{"formula": "silver mercury iodide Ag3HgI3", "sg": "C2/m, no. 12", "xc": "r²SCAN+rVV10", "bulk modulus B0 [GPa]": 11}
{"formula": "Cd4BeSe5", "sg": "I-4", "case": "(310) surface", "xc": "r²SCAN+rVV10", "surface energy [J m⁻²]": 0.63}
{"formula": "hafnium zirconium oxide HfZr3O8", "sg": "P1, no. 1", "xc": "r²SCAN+rVV10", "ρ [g/cm^3]": 7.14, "E_hull (compound itself excluded from the hull) [meV/atom]": 12, "E_coh [eV atom⁻¹]": 7.76}
{"formula": "dysprosium copper antimonide Dy3Cu3Sb4", "sg": "I-43d, no. 220", "xc": "HSE06 hybrid DFT", "remark": "4f levels left out", "calculated direct band gap [eV]": 0.69}